First-principles data

crystal  case  theory  remark  result
a-HfO2 slab with 6.7 surface OH per nm²  HfCl4 adsorbed on a full inhibitor layer of butylamine (bound by BuNH2 + OH* → C4H10N* + H2O; 4.2 per nm²), 1.19 nm² supercell, gas pressure 10 Pa  transition-state theory on ωB97M-V//r²SCAN+rVV10  not checked against measurements; it binds more strongly between the inhibitors; one patch of a glass that a learned potential made; rates may be too high at low temperature; with estimated vibrations  log10 θ_eq of the intact molecule at 250 °C, neglecting reactions -4.7
pristine Ru(0001)  H2O adsorbed on a full inhibitor layer of CF3COOH (bound by CF3COOH → C2O2F3* + ½ H2; 6.3 per nm²), 1.57 nm² supercell, gas pressure 10 Pa  transition-state theory on rev-vdW-DF2//r²SCAN+rVV10  r2SCAN+rVV10 missed its lab check on layers' densities and losses  log10 θ_eq of the intact molecule at 250 °C, neglecting reactions -3.3
a-Si3N4 with 4.3 NH2/nm² and 4.3 NH/nm²  tetrakis(dimethylamido)hafnium adsorbed on a full inhibitor layer of (3-aminopropyl)triethoxysilane (bound by APTES → SiC9H22NO3* + H*; 1.7 per nm²), less one molecule per cell,, 1.16 nm² supercell, gas pressure 10 Pa  transition-state theory on rev-vdW-DF2//r²SCAN+rVV10  not checked against measurements; one patch of a glass that a learned potential made; the slab has a lower form; with estimated vibrations  log10 θ_eq of the intact molecule at 250 °C, neglecting reactions -14.6
TiN(111), with a full layer of NH in the places of the next N  tricarbonyl(2,3-dimethylbutadiene)ruthenium adsorbed, 0.93 nm² cell, gas at 10 Pa  transition-state theory on r²SCAN+rVV10  not checked against measurements  log10 θ_eq of the intact molecule at 250 °C, neglecting reactions -8.5
a-SiO2 slab with 4.1 surface OH per nm²  SiH2I2 adsorbed on a full inhibitor layer of (dimethylamino)trimethylsilane (bound by SiMe3(NMe2) + H* → SiC3H9* + C2H7N; 2.8 per nm²), 1.45 nm² supercell, gas pressure 10 Pa  transition-state theory on rev-vdW-DF2//r²SCAN+rVV10  not checked against measurements; one patch of a glass that a learned potential made; the slab has a lower form; with estimated vibrations  log10 θ_eq of the intact molecule at 400 °C, neglecting reactions -11.0
pristine W(110)  SiH3(NSi2H6) adsorbed on a full inhibitor layer of aniline (bound by aniline → C6H6N* + ½ H2; 2.7 per nm²), less one molecule per cell,, 1.48 nm² supercell, gas pressure 10 Pa  transition-state theory on r²SCAN+rVV10  not checked against measurements; with estimated vibrations  log10 θ_eq of the intact molecule at 250 °C, neglecting reactions 0.0
bare Cu(111)  triisobutylaluminium adsorbed on a full inhibitor layer of aniline (bound by aniline → C6H6N* + ½ H2; 5.4 per nm²), 1.48 nm² cell, gas at 10 Pa  transition-state theory on optB88-vdW//r²SCAN+rVV10  not checked against measurements; with estimated vibrations  log10 θ_eq of the intact molecule at 250 °C, neglecting reactions -7.2
native oxide of Co metal (wurtzite CoO(0001) model, 5.7 bridging OH groups per nm²)  tetrakis(dimethylamido)hafnium adsorbed on a full inhibitor layer of (dimethylamino)trimethylsilane (bound by SiMe3(NMe2) + H* → SiC3H9* + C2H7N; 2.8 per nm²), less one molecule per cell,, 1.40 nm² supercell, gas pressure 10 Pa  transition-state theory on rev-vdW-DF2//r²SCAN+rVV10  not checked against measurements; this method nearly closes the oxide's gap; with estimated vibrations  log10 θ_eq of the intact molecule at 250 °C, neglecting reactions -18.6
2×1-reconstructed Si(100) with both atoms of each dimer terminated by one H apiece  MoOCl4 adsorbed, 1.18 nm² supercell, gas pressure 10 Pa  transition-state theory on HSE06-D3(BJ)//r²SCAN+rVV10  not checked against measurements; an electron probably moves on adsorption; its electronic state is in doubt  log10 θ_eq of the intact molecule at 250 °C, neglecting reactions -5.1
amorphous Al2O3 with 7.2 OH per nm²  GaCl3 adsorbed on a full inhibitor layer of aniline (bound by aniline + OH* → C6H6N* + H2O; 4.5 per nm²), less one molecule per cell,, 1.11 nm² cell, gas at 10 Pa  transition-state theory on optB88-vdW//r²SCAN+rVV10  not checked against measurements; it binds more strongly between the inhibitors; one patch of a glass that a learned potential made; rates may be too high at low temperature; the slab has a lower form; with estimated vibrations  log10 θ_eq of the intact molecule at 250 °C, neglecting reactions -2.0
O-precovered Mo(110) (θ = 0.5 ML, threefold hollows, 2×1 structure)  MoF6 adsorbed, 1.12 nm² supercell, gas pressure 10 Pa  transition-state theory on r²SCAN+rVV10  not checked against measurements; includes a rearrangement of the surface  log10 θ_eq of the intact molecule at 250 °C, neglecting reactions 0.0
amorphous WO3 with 4.1 OH per nm² (a model of tungsten's native oxide), carrying the product of O-H* + MoCp2H2 → O-MoH2(C5H5)* + CpH  H2 adsorbed, 1.46 nm² supercell, gas pressure 10 Pa  transition-state theory on rev-vdW-DF2//r²SCAN+rVV10  not checked against measurements; one patch of a glass that a learned potential made  log10 θ_eq of the intact molecule at 250 °C, neglecting reactions -8.1
bare W-terminated WC(0001)  tricarbonyl(2,3-dimethylbutadiene)ruthenium adsorbed, 0.88 nm² supercell, gas pressure 10 Pa  transition-state theory on rev-vdW-DF2//r²SCAN+rVV10  not checked against measurements  log10 θ_eq of the intact molecule at 250 °C, neglecting reactions 0.0